First-principles data

An In atom (bonded to 5 O and 1 H; to 5 O without the defect; 1.98 Å from the defect) at an O vacancy with one H 4.1 Å away (charge +1; as H on metal; the missing O was bonded to 4 In; the metals nearest to the vacant site are In at 2.2 Å, In at 2.3 Å, In at 2.5 Å, In at 2.7 Å and Zn at 2.9 Å) in amorphous In-Zn oxide (In:Zn = 5:1) was studied in HSE06 on r2SCAN geometries (remark: such values missed their lab check, which had only other elements; a learned potential made the glass; the sign means little, as η is near 1), where its C_Q(¹¹⁵In) equals 240 MHz.
An In atom (bonded to 5 O; 3.69 Å from the defect) at an O vacancy (charge 0; the missing O was bonded to 3 In and 1 Ga; nearest metals Ga at 1.7 Å, In at 1.9 Å, In at 2.4 Å, In at 2.9 Å and In at 3.5 Å) in amorphous mixed oxide of indium, gallium and zinc in the atomic proportions 10:1:1 was studied in HSE06 on r2SCAN geometries (remark: such values missed their lab check, which had only other elements; a learned potential made the glass), where its C_Q(¹¹⁵In) equals 170 MHz.
Within LAK on r2SCAN geometries, an In atom (bonded to 5 O; 3.17 Å from the defect) at interstitial H (charge -1; as a hydroxyl; nearest metals Ga at 2.4 Å, In at 2.8 Å, In at 3.0 Å, In at 3.2 Å and Ga at 3.2 Å) in amorphous mixed oxide of indium, gallium and zinc in the atomic proportions 3:2:1 (remark: such values missed their lab check, which had only other elements; a learned potential made the glass; it may ionize in a larger cell; metals trap two of the electrons, and in HSE06 such forms are almost never as stable as charge +1; includes a lasting rearrangement of the glass) is found to have a C_Q(¹¹⁵In) of 203 MHz.
Within HSE06 on r2SCAN geometries, an In atom (bonded to 6 O; 2.71 Å from the defect) at interstitial H (charge -1; as a hydroxyl; nearest metals Ga at 2.4 Å, In at 2.5 Å, In at 2.7 Å, In at 2.9 Å and In at 3.0 Å) in amorphous ternary oxide containing indium and gallium in a mole ratio of 2 to 1 (remark: such values missed their lab check, which had only other elements; a learned potential made the glass; the structure isn't a minimum in HSE06; it may ionize in a larger cell; metals trap two of the electrons, and in HSE06 such forms are almost never as stable as charge +1) is found to have a C_Q(¹¹⁵In) of 358 MHz.
An In atom (bonded to 5 O; 3.45 Å from the defect) at an O vacancy (charge +2; the missing O was bonded to 1 In and 3 Zn; nearest metals Zn at 1.8 Å, Zn at 2.0 Å, In at 2.7 Å, Zn at 2.7 Å and In at 3.3 Å) in amorphous ternary oxide containing indium and zinc in a mole ratio of 2 to 1 was studied in r²SCAN (remark: such values missed their lab check, which had only other elements; a learned potential made the glass), where its C_Q(¹¹⁵In) equals -184 MHz and its asymmetry parameter of the nuclear quadrupole interaction equals 0.75.
Within r²SCAN, an In atom (bonded to 6 O; 2.81 Å from the defect) at interstitial H (charge -1; as a hydroxyl; nearest metals In at 2.4 Å, Ga at 2.6 Å, In at 2.6 Å, In at 2.7 Å and In at 2.8 Å) in amorphous ternary oxide containing indium and gallium in a mole ratio of 3 to 1 (remark: such values missed their lab check, which had only other elements; a learned potential made the glass; it may ionize in a larger cell; metals trap two of the electrons, and in HSE06 such forms are almost never as stable as charge +1) is found to have a C_Q(¹¹⁵In) of 102 MHz and an asymmetry parameter of the nuclear quadrupole interaction of 0.31.